Calculated properties

## orthorhombic ordered Mg0.5Zn0.5Se (010) surface in Pmc21, 21.3 Å thick film
HSEsol results
E_vac − E_CBM: 3.63 eV

## trigonal ordered Sr0.5Ca0.5ZnSi (11-20) surface in P-3m1, 10.5 Å thick film
BEEF-vdW results
E_vac − E_CBM: 3.67 eV